Within PBEsol on HSE06 geometries, a nearest-neighbor Ti(Si)–Mg(Si) pair in 4H-SiC (4H polytype, charge -1, spin 1/2, on the quasi-cubic site of Si and the quasi-cubic site of Si, about C1 symmetry, nucleus: Si with 4 C at 1.85 to 1.88 Å, 1.85 Å from the atom with the most spin) is found to have a site spin magnetisation (Voronoi-cell integration) of 0.006 electrons. Within PBEsol on HSE06 geometries, a nearest-neighbor H(i)–Ta(Hf) pair in monoclinic HfO2 (charge +1, spin 1/2, about C1 symmetry, nucleus: Hf with 7 O at 2.04 to 2.24 Å, 3.41 Å from the atom with the most spin) (remark: this charge is never the stable one) is found to have a site spin magnetisation (Voronoi-cell integration) of 0.006 electrons. A nearest-neighbor Y(Hf)–Ti(Hf) pair in hafnium zirconium oxide (HfZrO4) in No. 7 (polar orthorhombic phase, Hf and Zr in alternate (001) planes, charge 0, spin 1/2, about C1 symmetry, nucleus: Zr with 7 O at 2.03 to 2.25 Å, 3.18 Å from the atom with the most spin) was studied in HSE06 (remark: a lower, rearranged state exists), where its site spin magnetisation (Voronoi-cell integration) equals -0.005 electrons, its local s-channel spin population (PAW-sphere projection) equals -0.001 electrons and its d-projected spin magnetization within the atom's PAW sphere equals -0.003 electrons. Bi on Si's site next to interstitial Si in diamond cubic Si in Fd-3m (charge 0, spin 1/2, about Cs symmetry, nucleus: Si with 4 Si at 2.33 to 2.41 Å, 3.22 Å from the atom with the most spin, mean of 2 alike) was studied in r²SCAN on HSE06 geometries, where its site spin magnetisation (Voronoi-cell integration) equals 0.017 electrons. A nearest-neighbor S(C)–S(C) pair in diamond (C) (charge +1, spin 1/2, about C2h symmetry, nucleus: C with 3 C at 1.51 to 1.55 Å and 1 S at 1.73 Å, 1.73 Å from the atom with the most spin, mean of 4 alike) was studied in r²SCAN on HSE06 geometries, where its site spin magnetisation (Voronoi-cell integration) equals 0.090 electrons. Within r²SCAN on HSE06 geometries, Tc(Al) in wurtzite AlN (charge -2, spin 2, about Cs symmetry, nucleus: Al with 4 N at 1.87 to 1.90 Å, 5.09 Å from the atom with the most spin, mean of 2 alike) is found to have a site spin magnetisation (Voronoi-cell integration) of 0.006 electrons. A nearest-neighbor Sn(Ga)–Mn(Ga) pair in wurtzite GaN (charge 0, spin 5/2, about C1 symmetry, nucleus: Mn with 4 N at 2.05 to 2.09 Å, part of the defect and with the most spin) was studied in DD-PBE0 on HSE06 geometries, where its site spin magnetisation (Voronoi-cell integration) equals 4.517 electrons. A nearest-neighbor Ta(Zr)–La(Zr) pair in monoclinic ZrO2 in No. 14 (charge +1, spin 1/2, about C1 symmetry, nucleus: Zr with 7 O at 2.03 to 2.27 Å, 2.27 Å from the atom with the most spin) was studied in PBEsol on HSE06 geometries (remark: a lower, rearranged state exists), where its site spin magnetisation (Voronoi-cell integration) equals -0.004 electrons. Within HSE06, N on O's site next to Si on Hf's site in HfSiO4 in I41/amd (charge 0, spin 1/2, about Cs symmetry, nucleus: Si with 3 O at 1.63 to 1.64 Å and 1 N at 1.78 Å, 1.78 Å from the atom with the most spin) is found to have a site spin magnetisation (Voronoi-cell integration) of 0.013 electrons, a local s-channel spin population (PAW-sphere projection) of -0.004 electrons, a p-orbital spin population in the atom's PAW sphere of -0.005 electrons and a d-projected spin magnetization within the atom's PAW sphere of 0.008 electrons. A nearest-neighbor Va(Sn)–Nb(Sn) pair in rutile SnO2 (charge -2, spin 1/2, about C1 symmetry, nucleus: Nb with 6 O at 1.80 to 2.17 Å, part of the defect, 5.02 Å from the atom with the most spin) was studied in HSE06, where its site spin magnetisation (Voronoi-cell integration) equals 0.000 electrons. Within DD-PBE0 on HSE06 geometries, a nearest-neighbor O(i)–Zr(Si) pair in alpha-quartz SiO2 in No. 154 (charge +1, spin 1/2, about C1 symmetry, nucleus: Si with 4 O at 1.59 to 1.71 Å, 2.52 Å from the atom with the most spin) is found to have a site spin magnetisation (Voronoi-cell integration) of 0.003 electrons. Cd on Ge's site in diamond-cubic Ge in Fd-3m (at the measured lattice, charge -1, spin 1/2, about Cs symmetry, nucleus: Ge with 3 Ge at 2.41 to 2.45 Å and 1 Cd at 2.52 Å, 4.12 Å from the atom with the most spin, mean of 2 alike) was studied in r²SCAN on HSE06 geometries (remark: probably depends on the cell's size; sensitive to the k-mesh), where its site spin magnetisation (Voronoi-cell integration) equals 0.037 electrons. Within DD-PBE0 on HSE06 geometries, a nearest-neighbor N(O)–Ca(Y) pair in bixbyite Y2O3 (charge +2, spin 1, on the Y site with 6 O at a mean 2.28 Å, about C1 symmetry, nucleus: Y with 6 O at 2.16 to 2.63 Å, 3.4 Å from the atom with the most spin) is found to have a site spin magnetisation (Voronoi-cell integration) of 0.006 electrons. Within r²SCAN on HSE06 geometries, Tc(Si) in beta-Si3N4 (charge 0, spin 1/2, about Cs symmetry, nucleus: Tc with 4 N at 1.87 to 2.02 Å, part of the defect and with the most spin) is found to have a site spin magnetisation (Voronoi-cell integration) of 0.712 electrons. Ge(La) in hexagonal La2O3 in No. 164 (charge 0, spin 1/2, about C3v symmetry, nucleus: La with 7 O at 2.38 to 2.76 Å, 5.22 Å from the atom with the most spin, mean of 3 alike) was studied in PBEsol on HSE06 geometries (remark: this charge is never the stable one), where its site spin magnetisation (Voronoi-cell integration) equals 0.001 electrons. Within HSE06, Cr on Si's site in zinc-blende SiGe in F-43m (an ordered alloy, charge -1, spin 3/2, about C3v symmetry, nucleus: Ge with 3 Si at 2.36 to 2.37 Å and 1 Cr at 2.45 Å, 2.45 Å from the atom with the most spin) (remark: may be spin-contaminated) is found to have a site spin magnetisation (Voronoi-cell integration) of -0.006 electrons, a local s-channel spin population (PAW-sphere projection) of -0.013 electrons, a p-orbital spin population in the atom's PAW sphere of -0.028 electrons and a d-projected spin magnetization within the atom's PAW sphere of 0.006 electrons. Within r²SCAN on HSE06 geometries, Cr on Ga's site in zinc-blende GaAs in F-43m (charge -1, spin 2, about Cs symmetry, nucleus: Cr with 4 As at 2.48 to 2.51 Å, part of the defect and with the most spin) is found to have a site spin magnetisation (Voronoi-cell integration) of 3.851 electrons. A nearest-neighbor P(Si)–Al(Si) pair in Si2N2O in No. 36 (charge +1, spin 1/2, about C1 symmetry, nucleus: Si with 1 O at 1.61 Å and 3 N at 1.70 to 1.77 Å, 1.77 Å from the atom with the most spin) was studied in PBEsol on HSE06 geometries, where its site spin magnetisation (Voronoi-cell integration) equals -0.004 electrons.